At the r2SCAN level, trigonal SnLiRbCl6 (P312, trigonal) shows a volume of 30.1 Å³/atom.
At the PET-OMat-S (machine-learned potential) level, TiWRu6Al4 (Pmmm) shows a volume of 14.1 Å³/atom.
At the r2SCAN level, monoclinic Ti2Hf2Sr4O11 (Pm, monoclinic) shows a volume of 13.5 Å³/atom.
At the HSE12s level, tetragonal La4PSe3 (I4/mmm, tetragonal) shows a volume of 28.0 Å³/atom.
At the PBEsol level, Cs3RbCa2H8 (Amm2) shows a volume of 21.9 Å³/atom.
According to PET-MAD-S 1.6 (machine-learned potential), Hf4GaAlN2 (Amm2) has a volume of 15.6 Å³/atom.
According to PBEsol, trigonal Ni2HfAs2 (P-3m1, trigonal) has a volume of 15.5 Å³/atom.
At the rev-vdW-DF2 level, monoclinic GaBi3S3Te2Se (Pm, monoclinic) shows a volume of 28.6 Å³/atom.